Q: What does PBEsol give for the band of the O-H stretch of weakly hydrogen-bonded OH bonded to Si (2 modes per cell) at the reacting site before the step O-MoCl4* + BEt3 → O-MoEtCl3* + BEt2Cl (earlier: MoCl5 binds at O-H and loses Cl as HCl) on hydroxylated α-cristobalite SiO2(101) (single silanols, 4.9 OH/nm²) (A_cell = 1.6 nm²) (remark: such values missed their lab check in r2SCAN+rVV10)?
A: The intensity-weighted average harmonic wavenumber is 3480 1/cm.